DFT results

Formula, Symmetry, Method, Remark, Result
AuCuAl2Te4 (gold copper aluminum telluride), I-42m, PBEsol, -, harmonic mean of the directional hole effective masses 0.139 m_e; Hill shear modulus 21.54 GPa; Young's modulus E in the Hill approximation 57.45 GPa; single-crystal elastic constant C11 75.82 GPa; single-crystal elastic constant C12 49.72 GPa
Sc2YGaN4 (scandium yttrium gallium nitride), R3m, r²SCAN+D3(BJ), -, harmonic mean of the directional hole effective masses 0.671 m_e
BrGaI2, C2/m, OFR2, doubtful, harmonic mean of the directional hole effective masses 1.868 m_e
ordered Sc0.625Al0.375N, Immm, r²SCAN, -, harmonic mean of the directional hole effective masses 0.399 m_e
CsRbGeBr2Cl2, I4mm, LDA, -, harmonic mean of the directional hole effective masses 0.107 m_e; maximum zone-centre vibrational frequency of the computational cell 214.8 cm^-1; Hill shear modulus 6.18 GPa; Young's modulus E in the Hill approximation 17.04 GPa; single-crystal elastic constant C11 51.91 GPa; single-crystal elastic constant C12 3.66 GPa
La3CuO6 (lanthanum copper oxide), P2/m, r²SCAN, -, harmonic mean of the directional hole effective masses 2.559 m_e
NO2TaZn, I4/mcm, r²SCAN+D3(BJ), -, harmonic mean of the directional hole effective masses 0.403 m_e
CsAlTe2, Ama2, r²SCAN, doubtful, harmonic mean of the directional hole effective masses 1.491 m_e
BaCaOS, P63mc, AK13, doubtful, harmonic mean of the directional hole effective masses 4.747 m_e
Ba2Bi2O2TeS2, C2/m, MS0, doubtful, harmonic mean of the directional hole effective masses 0.582 m_e
CdK2SiTe4, I-42m, r²SCAN+D4, doubtful, harmonic mean of the directional hole effective masses 0.710 m_e
NaRhSSe, R3m, N12, -, harmonic mean of the directional hole effective masses 1.622 m_e
Pb2BiNbO6, C2/m, r²SCAN, -, harmonic mean of the directional hole effective masses 0.492 m_e
NaKInGaF6, F-43m, MS1, doubtful, harmonic mean of the directional hole effective masses 1.684 m_e
In5GaP5As, P3m1, r²SCAN+SOC, -, harmonic mean of the directional hole effective masses 0.171 m_e
CaPb4S5 (calcium lead sulfide), Immm, PBEsol, -, harmonic mean of the directional hole effective masses 0.202 m_e; Hill shear modulus 32.85 GPa; Young's modulus E in the Hill approximation 83.42 GPa; Poisson's ratio (Voigt–Reuss–Hill average) 0.270; longitudinal acoustic velocity (polycrystalline average) 3.915 km s⁻¹; vt (polycrystal) 2.199 km s⁻¹